| Compound | Symmetry | Case | Method | Remark | Result |
|---|---|---|---|---|---|
| diamond-cubic Ge | Fd-3m | S on Ge's site, net spin 1 μB at charge +1 and 0 μB at charge 0 | HSE06 | it has rearranged away from the named sites; one vibration describes it poorly; such values missed their lab check | effective phonon energy (charge +1, along the +1/0 configuration coordinate) 16 meV; Huang Rhys factor (charge 0, from the geometry of charge +1) 9.4; effective phonon energy (charge 0, along the +1/0 configuration coordinate) 15 meV |
| monoclinic ZrO2 | P21/c | Si on Zr's site, net spin 1 μB at charge +1 and 0 μB at charge 0, in a metastable form at charge +1 | HSE06 | such values missed their lab check | effective phonon energy (charge +1, along the +1/0 configuration coordinate) 36 meV; relaxation energy (charge 0, from the geometry of charge +1) 1.56 eV; Huang Rhys factor (charge 0, from the geometry of charge +1) 35; effective phonon energy (charge 0, along the +1/0 configuration coordinate) 41 meV; emission width at 0 K (electron capture at charge +1) 0.67 eV |